Calculated properties

At the GGA-PBEsol level, SrKSb (space group P6$_{3}$/mmc, no. 194) shows a bulk modulus B of 27 GPa.

According to GGA-PBEsol, AuPdSrSi$_{2}$ (space group I-4m2, no. 119) has a bulk modulus B of 104 GPa.

At the GGA-PBEsol level, Ca4Zn3Cu3Al2 (space group Pm) shows a bulk modulus B of 63 GPa.

At the rVV10 level, MoTiZr$_{2}$Se$_{8}$ (space group C2/m, no. 12) shows a bulk modulus B of 39 GPa.

According to GGA-PBEsol, ScZr5Rh6 (space group Cmmm) has a bulk modulus B of 174 GPa.

At the PET-MAD-S 1.6 (machine-learned potential) level, Sn$_{2}$Cd$_{2}$Rb$_{3}$Cs (space group Pm, no. 6) shows a bulk modulus B of 12 GPa.

At the PET-OMat-S (machine-learned potential) level, Sc8MgZn3Ga4 (space group Pm-3m) shows a bulk modulus B of 73 GPa.

At the PET-MAD-S 1.6 (machine-learned potential) level, TaMo10 (space group C2/m) shows a bulk modulus B of 174 GPa.

According to PET-OMat-S (machine-learned potential), YLa$_{4}$Mg$_{5}$ (space group P4/mmm, no. 123) has a bulk modulus B of 34 GPa.

According to GGA-PBEsol, TiInF$_{5}$ (space group Imm2, no. 44) has a bulk modulus B of 30 GPa.

At the EAM (force field) level, NiAgCuAl4 (space group Pm) (remark: doubtful: it relaxed to a cell whose proportions differ from the given one's by over 8%) shows a bulk modulus B of 111 GPa.

At the PET-OMat-S (machine-learned potential) level, ZnCaBa$_{4}$ (space group P4/mmm, no. 123) shows a bulk modulus B of 11 GPa.

At the GGA-PBEsol level, Mg$_{3}$CaSr$_{2}$ (space group P4/mmm, no. 123) shows a bulk modulus B of 22 GPa.

According to PET-OMat-S (machine-learned potential), Ni$_{3}$Sb (space group I4/mmm, no. 139) has a bulk modulus B of 166 GPa.

According to PET-OMat-S (machine-learned potential), Cd$_{2}$AgLi$_{3}$Ge$_{2}$Se$_{6}$Te$_{2}$ (space group P1, no. 1) has a bulk modulus B of 32 GPa.

According to PET-OMat-S (machine-learned potential), Cu$_{4}$Co$_{7}$Ru$_{3}$ (space group P3m1, no. 156) has a bulk modulus B of 185 GPa.

According to PET-OMat-S (machine-learned potential), InZnZr$_{2}$ (space group I4/mmm, no. 139) has a bulk modulus B of 92 GPa.

According to PET-OMAD-S+D3(BJ) (machine-learned potential), Ir$_{8}$Te$_{9}$S$_{3}$ (space group P1, no. 1) has a bulk modulus B of 155 GPa.

At the PET-OMAD-S (machine-learned potential) level, GaAlBSb3 (space group Imm2) shows a bulk modulus B of 61 GPa.

According to PET-OMat-S (machine-learned potential), Mo$_{2}$CuYO$_{8}$ (space group P-1, no. 2) has a bulk modulus B of 85 GPa.

At the PET-OMat-S (machine-learned potential) level, Mn2HfZr2S8 (space group C2/m) shows a bulk modulus B of 54 GPa.

According to SevenNet-0 (machine-learned potential), CuAuPd$_{3}$ (space group C2/c, no. 15) has a bulk modulus B of 164 GPa.

According to MACE-MPA-0 (machine-learned potential), SnGe$_{2}$Si$_{3}$C$_{2}$ (space group Cm, no. 8) (remark: doubtful: it relaxed to a cell whose proportions differ from the given one's by over 8%) has a bulk modulus B of 97 GPa.

According to GGA-PBEsol, Pb$_{3}$Ca$_{2}$As$_{3}$O$_{12}$Br (space group P6$_{3}$/m, no. 176) has a bulk modulus B of 64 GPa.